We ran DFT (r2SCAN) on Ba2ScUO6 [Fm-3m] (remark: the magnetic order is undecided) and found that its site magnetic moment (max.) is 0.87 Bohr magnetons, its saturation magnetization is 0.08 T and its magnetic energy difference ΔE = E_other − EFM (lowest-energy other order) is 0.0 meV per magnetic atom.
We ran DFT (r2SCAN) on monoclinic B2CdO5Zn [Pc] and found that its average volume per atom is 10 Å3/atom.
We ran spin-polarised G0W0 from r2SCAN (with PBE+U's spin-orbit coupling added) on FeCr2O4 [I41/amd] (start: r²SCAN) and found that its G0W0 quasiparticle band gap including spin-orbit coupling (r2SCAN starting point) is 1.53 eV, its energy separation between spin-up and spin-down conduction band minima from single-shot GW on r2SCAN with SOC is 0.04 eV and its energy of the lowest unoccupied d level above the conduction band minimum (G0W0 on r2SCAN, with SOC) is 0.00 eV.
We ran hybrid DFT (HSE06) on monoclinic F2HInO [Cc] and found that its theoretical energy gap is 4.9 eV.